Q: What does harmonic transition-state theory on RPBE//rev-vdW-DF2 give for CHNH(a) → CH(a) + NH(a), NiAl(110), Al/Ni termination?
A: The log10 of the forward rate coefficient in s⁻¹ at 200 °C is 3.7, the log10 of the forward rate coefficient in s⁻¹ at 300 °C is 5.3, the log10 of the forward rate coefficient in s⁻¹ at 400 °C is 6.5 and the common logarithm of the rate constant of the back reaction in s⁻¹ per site, at 300 °C and unit coverages is 2.0.

Q: What does harmonic transition-state theory on rev-vdW-DF2 give for the reaction CH3C(C)CH2* + O* → CH3C(C)CH* + OH* on Mo(110) (remark: this method missed its lab check on barriers)?
A: The base-10 logarithm of the per-site forward rate constant in s⁻¹ at 200 °C and unit coverages is 0.6, the base-10 logarithm of the per-site forward rate constant in s⁻¹ at 300 °C and unit coverages is 2.8, the base-10 logarithm of the per-site forward rate constant in s⁻¹ at 400 °C and unit coverages is 4.3 and the common logarithm of the rate constant of the back reaction in s⁻¹ per site, at 300 °C and unit coverages is 7.3.

Q: What does harmonic transition-state theory on RPBE//rev-vdW-DF2 give for NCCN(a) → 2 CN(a) over Rh(211)?
A: The log10 of the forward rate coefficient in s⁻¹ at 200 °C is 9.2, the log10 of the forward rate coefficient in s⁻¹ at 300 °C is 9.8, the log10 of the forward rate coefficient in s⁻¹ at 400 °C is 10.3 and the common logarithm of the rate constant of the back reaction in s⁻¹ per site, at 300 °C and unit coverages is -5.7.

Q: What does harmonic transition-state theory on r2SCAN+rVV10//rev-vdW-DF2 give for the surface reaction CH2NH2_ads → CH2_ads + NH2_ads over Ru(0001) (remark: the same calculation in rev-vdW-DF2 missed its lab check on barriers)?
A: The log10 of the forward rate coefficient in s⁻¹ at 200 °C is 3.1, the log10 of the forward rate coefficient in s⁻¹ at 300 °C is 5.1, the log10 of the forward rate coefficient in s⁻¹ at 400 °C is 6.5 and the common logarithm of the rate constant of the back reaction in s⁻¹ per site, at 300 °C and unit coverages is -0.7.

Q: What does harmonic transition-state theory on optB88-vdW//rev-vdW-DF2 give for HCO* → CO* + H* on the Mo/N-terminated β-Mo2N(001) surface (remark: the same calculation in rev-vdW-DF2 missed its lab check on barriers)?
A: The log10 of the forward rate coefficient in s⁻¹ at 200 °C is 9.8, the log10 of the forward rate coefficient in s⁻¹ at 300 °C is 10.4, the log10 of the forward rate coefficient in s⁻¹ at 400 °C is 10.8 and the common logarithm of the rate constant of the back reaction in s⁻¹ per site, at 300 °C and unit coverages is 8.0.

Q: What does harmonic transition-state theory on r2SCAN+rVV10//rev-vdW-DF2 give for the formation of Ta(CH3OH)(CH3O)2(NH2)* from Ta(CH3O)3(NH3)* on the N-terminated (10-11) facet of ε-phase TaN (remark: the same calculation in rev-vdW-DF2 missed its lab check on barriers; the barrier may be too low, as DFT didn't follow the whole path)?
A: The log10 of the forward rate coefficient in s⁻¹ at 200 °C is 0.4, the log10 of the forward rate coefficient in s⁻¹ at 300 °C is 2.8, the log10 of the forward rate coefficient in s⁻¹ at 400 °C is 4.4 and the log10(k_rev/s⁻¹) at 300 °C is 7.0.

Task: estimate the harmonic transition-state theory on optB88-vdW//rev-vdW-DF2 result for NO_ads → N_ads + O_ads on the (111) surface of iridium (remark: the same calculation in rev-vdW-DF2 missed its lab check on barriers).
Answer: log10 of the forward rate coefficient in s⁻¹ at 200 °C 0.8, log10 of the forward rate coefficient in s⁻¹ at 300 °C 2.9, log10 of the forward rate coefficient in s⁻¹ at 400 °C 4.4 and common logarithm of the rate constant of the back reaction in s⁻¹ per site, at 300 °C and unit coverages -5.9

Task: estimate the harmonic transition-state theory on RPBE//rev-vdW-DF2 result for NH* + O* → OH* + N* on an Al/Sc-terminated Al3Sc(111) slab.
Answer: base-10 logarithm of the per-site forward rate constant in s⁻¹ at 200 °C and unit coverages -4.0, base-10 logarithm of the per-site forward rate constant in s⁻¹ at 300 °C and unit coverages -1.0, base-10 logarithm of the per-site forward rate constant in s⁻¹ at 400 °C and unit coverages 1.1 and common logarithm of the rate constant of the back reaction in s⁻¹ per site, at 300 °C and unit coverages 12.1

Q: What does harmonic transition-state theory on rev-vdW-DF2 give for CH2NC(a) → CH2(a) + CN(a), CoSi(100), Co/Si termination (remark: this method missed its lab check on barriers)?
A: The log10 of the forward rate coefficient in s⁻¹ at 200 °C is 3.1, the log10 of the forward rate coefficient in s⁻¹ at 300 °C is 4.9, the log10 of the forward rate coefficient in s⁻¹ at 400 °C is 6.2 and the common logarithm of the rate constant of the back reaction in s⁻¹ per site, at 300 °C and unit coverages is 4.5.

Q: What does harmonic transition-state theory on optB88-vdW//rev-vdW-DF2 give for RhCl2(a) → RhCl(a) + Cl(a) on RhAl(110)-Al/Rh (remark: the same calculation in rev-vdW-DF2 missed its lab check on barriers)?
A: The log10 of the forward rate coefficient in s⁻¹ at 200 °C is 9.6, the log10 of the forward rate coefficient in s⁻¹ at 300 °C is 10.2, the log10 of the forward rate coefficient in s⁻¹ at 400 °C is 10.6 and the common logarithm of the rate constant of the back reaction in s⁻¹ per site, at 300 °C and unit coverages is 11.5.